r²SCAN gives Ta$_2$MnIr$_3$GaGe$_2$ in P3m1 a net magnetic moment μ of 0.00 μB per atom.
r²SCAN gives Lu$_3$CuO$_5$ in P2$_1$/c a net magnetic moment μ of 0.00 μB per atom.
r²SCAN predicts that K$_3$In$_2$ in P4$_1$32 has a net magnetic moment μ of 0.00 μB per atom.
r²SCAN gives Ag$_2$GaAlO$_4$ in Pbcn a net magnetic moment μ of 0.00 μB per atom.
r²SCAN gives Cr$_2$N in P-31m a net magnetic moment μ of 0.00 μB per atom.
r²SCAN+rVV10 predicts that Sr2SnI3 in P-3m1 has a net magnetic moment μ of 0.00 μB per atom.
r²SCAN+rVV10 predicts that YCuNiS$_4$ in P-1 (remark: the magnetic order is undecided) has a net magnetic moment μ of 0.00 μB per atom.
r²SCAN+rVV10 gives HgBeO$_2$ in I2$_1$3 a net magnetic moment μ of 0.00 μB per atom.
r²SCAN predicts that TiCo$_3$B in P4/mbm has a net magnetic moment μ of 0.66 μB per atom.
r²SCAN predicts that rock-salt LaO has a net magnetic moment μ of 0.00 μB per atom.
r²SCAN+rVV10 gives AgScMoO$_5$ in Cmce a net magnetic moment μ of 0.00 μB per atom.
r²SCAN predicts that LiCo$_2$Rh in P4mm has a net magnetic moment μ of 1.13 μB per atom.
r²SCAN predicts that ZnTaN$_2$ in Cmcm has a net magnetic moment μ of 0.00 μB per atom.
r²SCAN predicts that Tl$_4$O(CO$_3$) in Pc has a net magnetic moment μ of 0.00 μB per atom.
r²SCAN gives ScCo$_2$Pt in P4mm (remark: the magnetic order is undecided) a net magnetic moment μ of 0.87 μB per atom.
r²SCAN predicts that Ba$_3$LaTiV$_3$O$_{12}$ in R-3m (remark: the magnetic order is undecided) has a net magnetic moment μ of 0.20 μB per atom.
r²SCAN+rVV10 predicts that Pt$_2$GaSe$_5$F in Pnma has a net magnetic moment μ of 0.00 μB per atom.
r²SCAN predicts that Co$_3$SnSi in R-3m has a net magnetic moment μ of 0.00 μB per atom.
r²SCAN+rVV10 predicts that Fr$_2$SrCdAt$_6$ in P2$_1$/c has a net magnetic moment μ of 0.00 μB per atom.
r²SCAN predicts that CoPdZn2 in P4/mmm has a net magnetic moment μ of 0.38 μB per atom.
r²SCAN predicts that cubic ZnO$_2$ has a net magnetic moment μ of 0.00 μB per atom.
r²SCAN gives Mg$_2$Zn$_2$SiN$_4$ in Cmcm a net magnetic moment μ of 0.00 μB per atom.
r²SCAN gives Ti$_3$Fe$_5$Co$_4$Si$_4$ in Fm-3m a net magnetic moment μ of 0.00 μB per atom.
r²SCAN gives Nb$_{11}$Tc$_7$O$_{52}$ in P1 a net magnetic moment μ of 0.00 μB per atom.